First-principles data

With rev-vdW-DF2, we obtain for gaseous In2(C4H7O3)2(Me)4 in the saturated vapor over solid In2(C4H7O3)2(Me)4 (C4H7O3 has SMILES COC(=O)C(C)[O-]) (molecular crystal, space group P21) (remark: this method missed its lab check on differences between like compounds; melting and decomposition are ignored; this method overstates metal-organics' vapor pressures, on average over tenfold; this functional's sublimation energies depend on the pseudopotentials) a gas-phase mole fraction at the 1 Torr saturation temperature of 1.
With HSE06, we obtain for Ge_{Si}–Hf_{Si} in β-Si3N4 (charge -1, spin 1/2, about C1 symmetry, nucleus: Hf with 5 N at 2.00 to 2.66 Å, part of the defect and with the most spin) (remark: hardly checked against measurements for such a metal; this charge is never the stable one; the orbital term is left out, and may be large; the isotropic part lacks core polarization) an isotropic component of the ¹⁷⁷Hf hyperfine tensor of 36.1 MHz and a ¹⁷⁷Hf anisotropic hyperfine parameter b (A∥ = a + 2b) of 16.0 MHz.
With PBEsol, we obtain for Ta_Al at the Σ5 (310)[001] STGB of CsCl-type IrAl (one solute atom per 0.85 nm²) (remark: not checked against measurements) an effect of solute on work of separation, per solute atom, Rice-Wang (positive = cohesion-enhancing, negative = embrittling), ground-state solute site on either fracture surface of -0.02 eV.
Calculations on the aqueous cleavage of the Si-H bond of Si-H at a corner of a ten-atom cage cut from silicon and capped with H, as on a (111) face (a cluster model of silicon) by HF with H3O⁺ (3 further explicit waters, etchant at 1 mol/L, its parts already together, direct path with no adduct) with r²SCAN-D4/SMD//B3LYP-D4 (remark: this method missed its lab check) yield a free energy of activation ΔG_act (25 °C, max. rise from reactants or any prior minimum) of 129.7 kJ/mol and a log10(k_Eyring/s⁻¹) per bond at 25 °C with 1 mol/L pre-associated etchant of -9.9.